Formula & Space group & Functional & Remark & Result \\
\hline
AcAl3(BO3)4 & R32 & r²SCAN & - & occupation n_3p per Al atom 0.7; occupied Al 3p band centre relative to the VBM -4.84 eV; occupation n_6d per Ac atom 1.0; occupied Ac 6d band centre relative to the VBM -3.47 eV; occupation n_5f per Ac atom 0.4; occupied Ac 5f band centre relative to the VBM -3.03 eV \\
CaCu6Ga4 & P-6m2 & r²SCAN & - & color coordinate L* 86; CIE a* -1; CIELAB b* 11; colour coordinate C* (CIELAB) 11 \\
Zr3NbTe8 & R-3m & r²SCAN+rVV10 & - & bare plasma frequency ω_pl 2.25 eV; √⟨v_F²⟩ 3.94 ×10⁵ m/s; ρλ 41.4 ×10⁻¹⁶ Ω m²; minimum plasma energy ħω_p 0.84 eV; ħω_p (max) 2.69 eV; resistivity × MFP along the best axis 29.4 ×10⁻¹⁶ Ω m² \\
BaSrLa2Ir & P4/mmm & r²SCAN & - & color coordinate L* 78; CIE a* -4; CIELAB b* 4; colour coordinate C* (CIELAB) 6 \\
Sr2MgAu4Sn3 & P-4m2 & r²SCAN & - & computed band gap 0.00 eV \\
Ag2VO2(AsO4) & P-1 & r²SCAN & - & mean Ag Bader volume 18.6 Å³; mean V Bader volume 6.6 Å³; mean As Bader volume 7.5 Å³; mean O Bader volume 13.2 Å³ \\
Nb4Rh5Zn & P4/mmm & r²SCAN & - & volume-normalized absorption cross section of a small nanosphere in water (400–700 nm) 11 μm²/μm³; volume-normalized absorption cross section of a small nanosphere in water (700–1350 nm) 4.8 μm²/μm³ \\
ScHf2Zr5 & I4/mmm & r²SCAN & - & electric field gradient V_zz at Sc 0.64 ×10²¹ V/m²; quadrupole asymmetry parameter for scandium 0.00; Sc quadrupolar coupling constant C_Q (absolute value) 3.42 MHz; highest ν_NQR(Sc) 0.734 MHz; electric field gradient V_zz at Hf -4.55 ×10²¹ V/m²; quadrupole asymmetry parameter for hafnium 0.79 \\
MgNi4P2 & R-3m & r²SCAN & - & bare plasma frequency ω_pl 5.16 eV; √⟨v_F²⟩ 4.83 ×10⁵ m/s; ρλ 9.77 ×10⁻¹⁶ Ω m²; minimum plasma energy ħω_p 3.92 eV; ħω_p (max) 5.67 eV; resistivity × MFP along the best axis 8.67 ×10⁻¹⁶ Ω m² \\
CaMnPtGe2 & I-4m2 & r²SCAN & metallic, and in good metals electrons carry most of the heat & Pugh's ductility index (B/G) 1.90; longitudinal speed of sound 4.52 km/s; transverse sound velocity 2.51 km/s; average speed of sound 2.80 km/s; Θ_D 315 K; κ_min 0.76 W/mK \\
Pd4CuAu4 & I4/mmm & r²SCAN & - & Im ε_inter at ħω = 0.5 eV 29; Im ε_inter at ħω = 0.75 eV 28; Im ε_inter at ħω = 1 eV 30; Im ε_inter at ħω = 1.25 eV 27; Im ε_inter at ħω = 1.5 eV 21; Im ε_inter at ħω = 2 eV 15 \\
RbBiHg2Br8 & P-1 & r²SCAN+rVV10 & - & Bader partial charge averaged over Rb sites 0.87 e; Bader partial charge averaged over Bi sites 1.52 e; Bader partial charge averaged over Hg sites 0.73 e; Bader partial charge averaged over Br sites -0.48 e \\
Li2MnHfS4 & P2/m & r²SCAN & - & V/N 17.7 Å3/atom \\
Pd5Cu2Te & I4/mmm & r²SCAN & - & elastic tensor component C11 211 GPa; elastic tensor component C12 115 GPa; elastic tensor component C13 145 GPa; elastic tensor component C33 199 GPa; elastic tensor component C44 67.9 GPa; elastic tensor component C66 38.0 GPa \\
CeMn2SnO6 & R3 & HSE06 & - & max. abs. magnetic moment per Mn atom (within atomic spheres) 4.17 μ_B \\
Y2Fe & C2/m & r²SCAN & - & formation energy from the elements 0.09 eV atom⁻¹ \\